Computed values

At the Stillinger-Weber (force field) level, HgZn2S2Se in Imm2 (remark: without LO-TO splitting) shows a maximum zone-center phonon frequency (no LO-TO splitting) of 446 cm-1. According to MEAM (force field), CoFe2Ni in P4mm (remark: without LO-TO splitting) has a maximum zone-center phonon frequency (no LO-TO splitting) of 291 cm-1. According to MACE-MPA-0 (machine-learned potential), Cs2AgYBr6 in Fm-3m (remark: without LO-TO splitting) has a maximum zone-center phonon frequency (no LO-TO splitting) of 175 cm-1. At the DFT (PBE) level, delta′-niobium nitride in P63/mmc (+1% uniaxial strain along [0001]) (remark: without LO-TO splitting) shows a maximum zone-center phonon frequency (no LO-TO splitting) of 628 cm-1. At the PET-MAD-S 1.6 (machine-learned potential) level, antiperovskite Ti3AlN (at 3 GPa) (remark: without LO-TO splitting) shows a maximum zone-center phonon frequency (no LO-TO splitting) of 680 cm-1. At the DFT (LDA) level, 2H-tungsten ditelluride (remark: without LO-TO splitting) shows a maximum zone-center phonon frequency (no LO-TO splitting) of 244 cm-1. According to PET-OMat-S (machine-learned potential), NiFeOS in R3m (remark: doubtful: it relaxed to a cell whose proportions differ from the given one's by over 8%; without LO-TO splitting) has a maximum zone-center phonon frequency (no LO-TO splitting) of 376 cm-1. According to PET-OMAD-S (machine-learned potential), WNb2 in P-3m1 (+1% biaxial strain in the (0001) plane, other dimensions held) (remark: without LO-TO splitting) has a maximum zone-center phonon frequency (no LO-TO splitting) of 182 cm-1. At the MACE-MPA-0 (machine-learned potential) level, YPdZnAl in F-43m (remark: without LO-TO splitting) shows a maximum zone-center phonon frequency (no LO-TO splitting) of 209 cm-1. According to MACE-MPA-0 (machine-learned potential), NbMoN2 in P-3m1 (remark: without LO-TO splitting) has a maximum zone-center phonon frequency (no LO-TO splitting) of 575 cm-1. According to DFT (PBE), a sheet of WMoS4 (remark: without LO-TO splitting) has a maximum zone-center phonon frequency (no LO-TO splitting) of 447 cm-1. According to DFT (r2SCAN), a 2D sheet of zirconium diselenide (ZrSe2) (remark: without LO-TO splitting) has a maximum zone-center phonon frequency (no LO-TO splitting) of 260 cm-1. According to DFT (PBEsol), Ge2Si in I-4m2 (+2% biaxial strain in the (001) plane) (remark: without LO-TO splitting) has a maximum zone-center phonon frequency (no LO-TO splitting) of 389 cm-1. At the rigid-ion Morse (force field) level, ordered SrZr0.5Ti0.5O3 in Amm2 (remark: doubtful; without LO-TO splitting) shows a maximum zone-center phonon frequency (no LO-TO splitting) of 963 cm-1. According to PET-OMat-S (machine-learned potential), In4GaAlSb6 in Pm (remark: without LO-TO splitting) has a maximum zone-center phonon frequency (no LO-TO splitting) of 282 cm-1. According to DFT (PBEsol), lanthanum yttrium oxide (LaYO3) in P3m1 (+2% biaxial strain in the (0001) plane) (remark: without LO-TO splitting) has a maximum zone-center phonon frequency (no LO-TO splitting) of 493 cm-1.